Calculations on the CrB-type HfAl(021) surface (Cmcm) with DFT-r2SCAN yield a work function of 4.48 eV. Calculations on the Ti2Si(112) surface (I4/mcm) with DFT-PBEsol yield a work function of 3.76 eV. Calculations on the Cr8Re(310) surface (I4/mmm) with DFT-r2SCAN yield a work function of 3.92 eV. With DFT-r2SCAN, we obtain for the Y4SiTe3(201) surface (Cmmm) a work function of 3.13 eV. With r2SCAN+rVV10, we obtain for the Ta8Ir(21-31) surface (R-3) a work function of 3.89 eV. With DFT-r2SCAN, we obtain for the CaZn2(121) surface (Imma) a work function of 3.34 eV. With DFT-r2SCAN, we obtain for the 4H-silver(10-10) surface (P6_3/mmc) a work function of 4.35 eV. Experiment gives Ag (Fm-3m) a work function of 4.3 eV (approximate). Calculations on the Cu4Au3Al2(122) surface (P-1) with DFT-r2SCAN yield a work function of 4.89 eV. With DFT-r2SCAN, we obtain for the La2Pd6H(110) surface (Fm-3m) a work function of 3.40 eV. With DFT-r2SCAN, we obtain for the (100) surface of CaRhSi2 (Cmcm) a work function of 3.92 eV. With DFT-r2SCAN, we obtain for the Ca7Ge3N2(100) surface (Cmmm) a work function of 2.49 eV. With DFT-r2SCAN, we obtain for the (10-12) surface of HfBe2 (P6/mmm) a work function of 3.95 eV. With DFT-r2SCAN, we obtain for the InSn4Bi(310) surface (C2/m) a work function of 4.14 eV. Calculations on the MnIr2(051) surface (Immm) with DFT-r2SCAN yield a work function of 4.90 eV. Calculations on the (101) surface of GdPd (Cmcm) with DFT-r2SCAN yield a work function of 3.23 eV. Calculations on the Hf3MoZn2(10-14) surface (P-3m1) with DFT-r2SCAN yield a work function of 3.81 eV. Calculations on the Sn5Te6(0001) surface (R-3m) with DFT-r2SCAN yield a work function of 5.08 eV. Calculations on the Pd2InTe(100) surface (P2_1/c) with DFT-r2SCAN yield a work function of 4.92 eV. With DFT-r2SCAN, we obtain for the Y3Te2(100) surface (Pnma) a work function of 3.39 eV. With DFT-r2SCAN, we obtain for the Heusler AgAuZn2(110) surface a work function of 4.72 eV. With DFT-r2SCAN, we obtain for the (001) surface of W2B (I4/mcm) a work function of 5.02 eV. Calculations on the YCuSb2(113) surface (P4/nmm) with DFT-r2SCAN yield a work function of 4.12 eV. Calculations on the Sc4ZnAl3(02-21) surface (R-3m) with DFT-r2SCAN yield a work function of 3.66 eV. With DFT-r2SCAN, we obtain for the (110) surface of Pr2Rh2Cu (Cmce) a work function of 3.23 eV. Calculations on the Nb2Co(332) surface (I4/mcm) (spin-restricted) with DFT-r2SCAN yield a work function of 4.19 eV. Calculations on the Ho2Ir2Si(001) surface (Immm) with DFT-r2SCAN yield a work function of 2.50 eV. Calculations on the (110) face of LiB6 (lithium hexaboride) (Pm-3m) with DFT-r2SCAN yield a work function of 4.85 eV. With DFT-r2SCAN, we obtain for the ZrFe6Ge4(01-12) surface (R-3m) a work function of 4.65 eV. Calculations on the Cu2MnTe3(10-1) surface (P2_1/m) with DFT-r2SCAN yield a work function of 5.02 eV. With DFT-r2SCAN, we obtain for the Hf2CuGe2(20-1) surface (C2/m) a work function of 4.46 eV. With DFT-r2SCAN, we obtain for the CrRu3(10-12) surface (P6_3/mmc) a work function of 4.26 eV. Calculations on the Ho2Re2C3(20-1) surface (C2/m) with DFT-r2SCAN yield a work function of 2.73 eV.